DFT results

- LiBaBi [P63/mmc]: DFT-HSE06 calculated direct gap Eg,dir 1.159 eV
- K3H2F [Immm], at 3 GPa: SG4 (remark: without LO-TO splitting) highest phonon wavenumber at q = 0 (without LO–TO splitting) 776 cm-1
- GeSi2 [I-4m2], +2.4% uniaxial strain along [001]: DFT-PBEsol volume per atom 21.0 Å³ per atom
- CdZn3Mg2O6 [P1]: DFT-r2SCAN low-frequency dielectric constant 8.0